ordered In0.5Ga0.5S (P3m1, No. 156) | rVV10 | orientationally averaged effective hole mass (harmonic average): 0.208 m0 | G_Hill: 17.91 GPa | polycrystalline Young's modulus (Hill): 45.42 GPa | stiffness matrix element C11: 83.88 GPa | stiffness matrix element C12: 27.18 GPa
CdBeSSe (Pmn21, No. 31) | r2SCAN+D3(BJ)-ATM | orientationally averaged effective hole mass (harmonic average): 0.505 m0